Computed values

compound; symmetry; theory; result
LaZnAl; P-6m2; WC; "DOS near E_F (about ±0.2 eV) 0.957 states/eV per atom; ⟨v_F⟩ 3.132 10⁵ m/s"
L12 HfPt3; Pm-3m; DFT (LDA); DOS near E_F (about ±0.2 eV) 0.074 states/eV per atom